First-principles data

Crystal; Symmetry; System; Theory; Volume per atom [Å³/atom]
AlInN2; P3m1; -; PET-OMAD-S (machine-learned potential); 12
monoclinic ordered SnS₀.₇₅Se₁.₂₅; Cm, no. 8; -1.5% biaxial strain in the (010) plane; rev-vdW-DF2; 24